Computed values

[ωB97M-V/SMD//B3LYP-D4 with 12 explicit outer waters] [BF4]⁻ anion in water, tetrahedral shape, 2S + 1 = 1: total IAO charge on the outer water molecules = -0.12 e
[ωB97M-V/SMD//B3LYP-D4 with 12 explicit outer waters] aqueous species Zn(HO2)(H2O)5⁺, octahedral, singlet, ligand bound by 1 O, protonated at O; ligand, in any protonation state: peroxide: total IAO charge on the outer water molecules = 0.29 e
[ωB97M-V/SMD//B3LYP-D4 with 12 explicit outer waters] aqueous [Cr(NH3)4(OH)(H2O)]²⁺ ion, quartet state, octahedral geometry: total IAO charge on the outer water molecules = 0.21 e
[ωB97M-V/SMD//B3LYP-D4 with 12 explicit outer waters] aqueous [Cu(NH3)2(H2O)4]²⁺, octahedral, doublet: total IAO charge on the outer water molecules = 0.39 e
[ωB97M-V/SMD//B3LYP-D4 with 12 explicit outer waters] [TiF6]³⁻ in aqueous solution, octahedral, one unpaired electron: total IAO charge on the outer water molecules = -0.69 e
[ωB97M-V/SMD//B3LYP-D4 with 12 explicit outer waters] aqueous species Al(SO4)(H2O)5⁺, octahedral, singlet, ligand bound by 1 sulfuryl O; ligand, in any protonation state: sulfate: total IAO charge on the outer water molecules = 0.61 e
[ωB97M-V/SMD//B3LYP-D4 with 12 explicit outer waters] aqueous [Zn(NH3)4]²⁺ ion, tetrahedral shape, 2S + 1 = 1: total IAO charge on the outer water molecules = 0.25 e
[ωB97M-V/SMD//B3LYP-D4 with 12 explicit outer waters] aqueous species Fe(CH3N5)2(OH)2(H2O)2⁺, octahedral, sextet, ligand bound by 2 ring N, protonated at ring N ×2; ligand, in any protonation state: 5-aminotetrazolate: total IAO charge on the outer water molecules = 0.17 e